Computed values

With DFT (r2SCAN), we obtain for ZrNb2O5 (P63mc) a formation enthalpy of -2.8 eV/atom. With r2SCAN+U, we obtain for Nb3MoO8 (Cm) a magnetic moment of 0.0 μB per atom. Calculations on TiSbTe4 (P-3) with r2SCAN+rVV10 yield a volumetric mass density of 6.02 g/cm³, a formation energy ΔE_cp relative to the most competing phases of 26 meV atom⁻¹, a cohesive energy of 3.40 eV/atom and a DOS(E_F) of 0.22 per eV per atom. With DFT (r2SCAN), we obtain for BaSnRuO5 (P-1) a formation enthalpy of -1.9 eV/atom.